Simulation summary

r2SCAN run on Ag₅Ti₃Sr (space group Pmma) finished: mean atomic volume = 20 Å³ per atom
r2SCAN run on Y2Mg2O5 (space group R32) finished: density ρ = 4.42 g/cm³, energy relative to competing phases = 123 meV atom⁻¹, cohesive energy = 6.22 eV per atom
r2SCAN run on AlNiCu₂Se₄ (space group I-4) finished: max. atomic moment = 1.24 Bohr magnetons, μ_0M = 0.00 T, spin polarization ratio at the Fermi energy (absolute value) = 0.00 %, min(E_non-FM) − E_FM = -39 meV per magnetic atom
r2SCAN run on Be₈Ni₁₄Mn₃Si₃ (space group P4/mmm) finished: mean atomic volume = 10 Å³ per atom
r2SCAN+U+rVV10 run on NbCrO₅ (space group P2₁) (remark: the magnetic order is undecided) finished: magnetization M = 0.1 μB/atom
PBEsol+DMFT at 600 K run on MgNbO3 (space group R3c), double counting: following, bands: pbesol, kelvin: 600 finished: share of the density of states projected onto magnetic ions at the poorer gap edge in dynamical mean-field theory (0 if there is no gap or a wide band sets it) = 0.00 %
HSEsol run on Hg₃SeS₂ (space group Cc) finished: calculated energy gap = 0.1 eV
r2SCAN run on CuTaLaSi (space group P-1) finished: calculated energy gap = 0.0 eV
r2SCAN+rVV10 run on ZnSbCl₇ (space group C2/m) finished: formation energy per atom = -1.1 eV per atom
r2SCAN run on BaC₃P₃O₉NH₁₀ (space group P-1) finished: shear modulus μ = 17 GPa, elastic modulus (E) = 43 GPa
r2SCAN+rVV10 run on GeTeSe₄ (space group P2₁/m) finished: mean atomic volume = 28 Å³ per atom
r2SCAN+rVV10 run on CaY2Te4 (space group C2/m) finished: formation energy per atom = -1.8 eV per atom